First-principles data

formula	space group	system	theory	result
ordered Si₀.₁₂₅Ge₀.₈₇₅	No. 156	-4.5% axial strain in the [0001] direction	r2SCAN	lowest optical phonon at the zone centre (negative if imaginary) 49.78 cm⁻¹
TlGaBi₂	No. 123	-	PBE	formation energy 0.05 eV per atom